DFT (r2SCAN) gives the N-Sc pair (N_i–Sc_Ga) in GaN (charge +1, Cs symmetry, local vibrational mode: the 2nd highest of 2, in a phonon gap) (remark: its lab check passed, but had no case like this) a harmonic wavenumber ν̃ of 390 cm^-1, a harmonic wavenumber after ¹⁴N → ¹⁵N isotopic substitution at the defect N atom of 386 cm^-1 and a harmonic vibrational wavenumber after ¹⁴N → ¹⁵N isotopic substitution of one N atom 1.26 Å from the defect's N of 386 cm^-1. DFT (r2SCAN) predicts that the S interstitial in TiSi2 in Fddd (alternative low-energy site, S kicks out a host Si atom and occupies its site, coordinated by 5 Ti and 7 Si, 0.06 Å from the nearest ideal Si position, with host Si displaced off-lattice) has a d_min(S-Ti) of 2.49 Å and a d_min(S-Si) of 2.61 Å. rev-vdW-DF2 predicts that CH3CH2CH3* on Al-terminated D0₂₃ (tI16) ZrAl3(110) has a change in zero-point energy upon adsorption of 0.01 eV, a q_Bader(ads) of -0.07 e, a work function change upon adsorption at one adsorbate per 1.47 nm² of -0.07 eV and a wavenumber of the stiffest harmonic adsorbate mode of 3002 cm^-1. ωB97M-V/SMD//B3LYP-D4 gives the second intermediate in the aqueous cleavage of the In-O bond of In(OH)2(H2O)-OIn(OH)2(H2O) (a cluster model of In2O3) by HF with H3O⁺ (3 further explicit waters, etchant at 1 mol/L, its parts already together, a path on which the metal first binds the new group; at this point: with the bond whole and a new group other than water on the metal) an In–O(leaving group) Wiberg bond index of 0.17, an IAO-derived charge of the indium center of 1.61 e, an IAO-derived partial atomic charge on the O being displaced of -0.69 e and a WBI(In–F, new bond) of 0.44.